{"formula": "amorphous InGaZnO4 (a-InGaZnO4)", "case": "O atom (bonded to 2 In and 1 Ga; 3.65 Å from the defect) at an O vacancy holding two H (charge +2; as one H on metal and a hydroxyl; the missing O was bonded to 2 In and 1 Zn; nearest metals In at 2.0 Å, In at 2.3 Å, Zn at 2.7 Å, Ga at 3.4 Å and Ga at 3.6 Å)", "xc": "r²SCAN", "remark": "such values missed their lab check; a learned potential made the glass; the structure isn't a minimum in HSE06", "oxygen-17 quadrupolar coupling C_Q [MHz]": 6.42, "asymmetry parameter of the nuclear quadrupole interaction": 0.32}
{"formula": "amorphous In-Ga-Zn oxide (In:Ga:Zn = 3:1:2)", "case": "O atom (bonded to 1 In and 3 Zn at 1.89 to 2.15 Å), defect-free, quenched sample 1", "xc": "r2SCAN with semicore states", "remark": "such values missed their lab check; a learned potential made the glass", "oxygen-17 quadrupolar coupling C_Q [MHz]": 0.44}